Calculated properties

| compound | case | method | remark | transition-state energy (relative to the separated reactants) [eV] | activation barrier (from the adsorbed state) [eV] |
|---|---|---|---|---|---|
| amorphous SiO₂ with 4.1×10¹⁴ OH/cm² | reaction [C4H7O2]* + MoO2Cl2 → Cl* + [C4H7O2]MoO2Cl at a full inhibitor layer of butanoic acid (bound by nPrCOOH + OH* → C4H7O2* + H2O; 3.4 per nm²), less one molecule per cell,, 1.45 nm² surface unit cell | HSE06-D3(BJ)//r2SCAN+rVV10 | not checked against measurements; from a constrained structure, not a true saddle; one patch of a glass that a learned potential made; the slab has a lower form | 0.72 | 1.51 |